Simulation summary

According to r2SCAN, tetragonal Rb2BaLaF8 (I-4m2) has a volume of 19.9 Å³/atom.
At the r2SCAN+rVV10 level, hexagonal RbYSe2 (P63/mmc) shows a volume of 30.1 Å³/atom.
According to r2SCAN, tetragonal YPtAl6 (P4/mmm) has a volume of 18.8 Å³/atom.
At the r2SCAN level, CuAg3Au4 (I4/mmm) shows a volume of 16.7 Å³/atom.
At the r2SCAN level, orthorhombic BaAuGa2Sn (Imm2) shows a volume of 24.5 Å³/atom.
According to r2SCAN+rVV10, monoclinic In2SnSe3 (P21/m) has a volume of 28.6 Å³/atom.
According to r2SCAN+U, trigonal PbZnMnF6 (P-31c) has a volume of 15.0 Å³/atom.
According to r2SCAN, monoclinic EuTiO3Br (C2/m) has a volume of 16.3 Å³/atom.
According to r2SCAN, cubic Pd3Bi2Se2 (I213) has a volume of 22.1 Å³/atom.
At the r2SCAN level, monoclinic MgSn (C2/m) shows a volume of 23.9 Å³/atom.
At the r2SCAN level, tetragonal Ni5ZnAl4 (P4/mmm) shows a volume of 11.7 Å³/atom.
At the r2SCAN level, tetragonal MoCo3Al2 (P4/mmm) shows a volume of 12.1 Å³/atom.
At the r2SCAN level, monoclinic RaZr(PO4)2 (C2/m) shows a volume of 15.6 Å³/atom.
At the r2SCAN+rVV10 level, monoclinic La3SbPO (P21/m) shows a volume of 29.1 Å³/atom.
At the r2SCAN level, Na2MgGeSe4 (I-42m) shows a volume of 23.8 Å³/atom.
According to r2SCAN, cubic K2CeUO6 (Fm-3m) has a volume of 16.2 Å³/atom.